DFT results

Ca₂CoPt₃Si₄ [P-4m2, #115], neutral missing Si atom (site 2 of 3), 30-atom host supercell | PBEsol+DMFT | long-time d-shell moment in the paramagnet (maximum over sites): 0.464 μB | largest instantaneous d-shell magnetic moment: 1.430 μB
ordered Mn₂Ga₀.₅Al₂.₅ [C2/m, #12] | PBEsol+DMFT | long-time d-shell moment in the paramagnet (maximum over sites): 2.650 μB | largest instantaneous d-shell magnetic moment: 3.020 μB
Ta₂VN₃ [P-6m2, #187], F atom occupying a N lattice site (next to 6 Ta), 1 of 12 replaced | PBEsol+DMFT | long-time d-shell moment in the paramagnet (maximum over sites): 0.164 μB | largest instantaneous d-shell magnetic moment: 1.710 μB
MnZn₂N₃(1 0 0) surface [Cmc2₁, #36], d_slab = 4.7 Å | PBEsol+DMFT (remark: not the ground state) | long-time d-shell moment in the paramagnet (maximum over sites): 1.783 μB | largest instantaneous d-shell magnetic moment: 2.371 μB
Hf₅VC₂N₄ [P3m1, #156], neutral missing N atom (site 3 of 4), 48-atom host supercell | PBEsol+DMFT | long-time d-shell moment in the paramagnet (maximum over sites): 0.434 μB | largest instantaneous d-shell magnetic moment: 1.852 μB
RuCoCu₂ [P4/mmm, #123], Pt atom occupying a Co lattice site, 1 of 9 replaced | PBEsol+DMFT | long-time d-shell moment in the paramagnet (maximum over sites): 1.327 μB | largest instantaneous d-shell magnetic moment: 1.747 μB
ScCoFeGe₂(1 0 0) surface [I-4m2, #119], d_slab = 5.8 Å | PBEsol+DMFT | long-time d-shell moment in the paramagnet (maximum over sites): 1.764 μB | largest instantaneous d-shell magnetic moment: 2.252 μB
Mn₂FeAl₃(1 0 1) surface [P4/mmm, #123], d_slab = 8.1 Å | PBEsol+DMFT | long-time d-shell moment in the paramagnet (maximum over sites): 3.630 μB | largest instantaneous d-shell magnetic moment: 3.752 μB
MnFe₃Co [Cm, #8] | PBEsol+DMFT | long-time d-shell moment in the paramagnet (maximum over sites): 1.981 μB | largest instantaneous d-shell magnetic moment: 2.704 μB
HfTiMnRh(1 1 0) surface [P4mm, #99], d_slab = 6.5 Å | PBEsol+DMFT | long-time d-shell moment in the paramagnet (maximum over sites): 2.344 μB | largest instantaneous d-shell magnetic moment: 2.860 μB
Co₃Ag₂ [P3m1, #156] | PBEsol+DMFT | long-time d-shell moment in the paramagnet (maximum over sites): 1.545 μB | largest instantaneous d-shell magnetic moment: 1.854 μB
Hf5Co4Zn [P4/mmm], (110) surface, 6.7 Å film | PBEsol+DMFT | long-time d-shell moment in the paramagnet (maximum over sites): 0.371 μB | largest instantaneous d-shell magnetic moment: 1.494 μB | mass enhancement factor: 1.257
CsCl-type CoAl, Hf atom occupying an Al lattice site, 12.5% Hf doping | PBEsol+DMFT | long-time d-shell moment in the paramagnet (maximum over sites): 0.208 μB | largest instantaneous d-shell magnetic moment: 1.346 μB
baddeleyite-type TiO2 [P21/c], Rh substituting for Ti, 1 in 8 | PBEsol+DMFT | long-time d-shell moment in the paramagnet (maximum over sites): 0.802 μB | largest instantaneous d-shell magnetic moment: 1.410 μB
MgHfNiZn [F-43m], (110) surface, 4.4 Å film | PBEsol+DMFT | long-time d-shell moment in the paramagnet (maximum over sites): 0.057 μB | largest instantaneous d-shell magnetic moment: 0.988 μB | mass enhancement factor: 1.081
TiVN [Cmmm, #65] | PBEsol+DMFT | long-time d-shell moment in the paramagnet (maximum over sites): 0.326 μB | largest instantaneous d-shell magnetic moment: 1.889 μB | mass enhancement factor: 1.356